First-principles data

formula; symmetry; theory; shortest Rh–Si bond length [Å]; shortest Rh–Fe bond length [Å]
FeRh2Si; P4/mmm; r²SCAN; 2.46; 2.70